luzonite Al₀.₂₅Ga₀.₇₅As
functional: r2SCAN
remark: doubtful: it includes the strain energy of another functional's geometry
energy of mixing ΔE_mix (reference states: GaAs and AlAs, both in space group F4̄3m): 2.630 meV per atom

CuAu-I Al₀.₅Ga₀.₅As
functional: r2SCAN+D3(BJ)
energy of mixing ΔE_mix (reference states: GaAs and AlAs, both in space group F4̄3m): 3.564 meV per atom